amorphous HfO2 with 6.7 F per nm², C atom (bonded to 3 H and Ga, and to Hf of the surface) of intact adsorbed GaMe3, coverage 0.84 per nm² by r2SCAN+rVV10 (remark: one small patch, and a learned potential made the glass; the surface is metastable, as it has a lower form) → C-H bond length (min) 1.09 angstrom, distance from C to its farthest bonded H neighbor 1.10 angstrom, internuclear distance of the carbon-gallium bond 2.04 angstrom, carbon–hafnium bond distance to the surface 2.73 angstrom, vertical offset Δz from the highest non-H atom of the pre-adsorption surface -1.2 angstrom
bare Ir(111), C atom (in C4H12N2Si; bonded to 3 H and N; one of 4 alike) of reacted SiH2(NMe2)2 (split into C4H12N2Si (on Ir) and 2 × H (on Ir)), coverage 0.98 per nm² by r2SCAN+rVV10 (remark: other products may be lower) → C-H bond length (min) 1.09 angstrom, distance from C to its farthest bonded H neighbor 1.10 angstrom, internuclear distance of the carbon-nitrogen bond 1.46 angstrom, vertical offset Δz from the highest non-H atom of the pre-adsorption surface 4.1 angstrom